Simulation summary

Ti$_3$TaSi$_4$ in Pmmm, #47 (-1.2% uniaxial strain along [001]) was studied in GGA-PBEsol, where its longest distance from Ta to its first shell of neighbours equals 2.864 Å and its mean transverse strain equals 0.547 %.
Li$_2$ScTa in Pmm2, #25 (+0.75% uniaxial strain along [100]) was studied in DFT-LDA, where its longest distance from Ta to its first shell of neighbours equals 3.085 Å and its mean transverse strain equals -0.226 %.
TaNb2C3 in Immm (-0.75% uniaxial strain along [001]) was studied in r2SCAN meta-GGA, where its longest distance from Ta to its first shell of neighbours equals 2.241 Å and its mean transverse strain equals 0.181 %.
Within GGA-PBE, Ta$_2$O$_5$ in Cmmm, #65 (+4.5% uniaxial strain along [001]) is found to have a longest distance from Ta to its first shell of neighbours of 2.219 Å and a mean transverse strain of -0.265 %.
Ta$_3$CN$_2$ in Amm2, #38 was studied in GGA-PBEsol, where its longest distance from Ta to its first shell of neighbours equals 2.175 Å.
TaNbO2S2 in Cm (+2.4% biaxial strain in the (100) plane) was studied in PBE+D3(BJ), where its longest distance from Ta to its first shell of neighbours equals 2.146 Å and its strain normal to the (100) plane equals -1.195 %.
TaNb$_5$As$_2$P$_4$ in Imm2, #44 (+1% uniaxial strain along [001]) was studied in GGA-PBEsol, where its longest distance from Ta to its first shell of neighbours equals 2.543 Å and its mean transverse strain equals -0.261 %.
Within PBE+D3(BJ), SbTaS$_4$ in Cm, #8 (at 3 GPa) is found to have a longest distance from Ta to its first shell of neighbours of 2.487 Å and a change in volume of -7.042 %.